Computed values

compound, case, theory, remark, ω_harm [1/cm]
hydroxylated α-quartz SiO₂(10-10) with 7.6 vicinal Si–OH per nm², "band of the Si-O stretch of O bonded to Hf and Si (mixed with the bend of OH bonded to Hf and Si; one mode per cell) at the reacting site after the step O-H* + HfCl4 → O-HfCl3* + HCl, 1.3 nm² cell", r2SCAN+rVV10, such values missed their lab check in r2SCAN+rVV10; the product may have lower forms, 1058